DFT results

Q: What does hybrid DFT (HSE06) give for the point defect Pd_Ge in α-quartz GeO₂ in P3₁21, no. 152 (remark: a further charge may be stable)?
A: The highest thermodynamically stable charge state is 3 e and the lowest stable charge state is -2 e.

Q: What does harmonic transition-state theory on RPBE//rev-vdW-DF2 give for the elementary step N₂H₄* → NH₂NH* + H* on CH₂CHCH₂-covered Ir(211) with 1.8 preadsorbed CH₂CHCH₂ per nm² (slab cell with a surface area of 1.09 nm²) (remark: any barrier to entering the layer is left out)?
A: The log10 of the reactive sticking probability at 300 °C, assuming no blocking by the layer is -3.4.

Q: What does collision-limit rate theory on ωB97M-V//ωB97X-D3(BJ) give for RhH(CO)₃ + GeH₄ → RhH₂(GeH₃)(CO)₃ (gas phase, oxidative addition) (remark: this method missed its lab check on rates; no saddle was found, and the real rate may be far lower; may be far slower at low pressure)?
A: The upper limit to log10 of the reaction efficiency k/k_coll at 400 °C (high-pressure limit) is -0.1.

Task: estimate the rev-vdW-DF2 result for the band of the symmetric C-H stretch of CH3 bonded to N (one mode per cell) at the reacting site after the step SiMe3(NMe2) → SiMe3* + NMe2* on bare Mo(110) (1.1 nm² cell) (remark: such values missed their lab check in r2SCAN+rVV10; the product may have lower forms).
Answer: wave number (harmonic) 2799 cm-1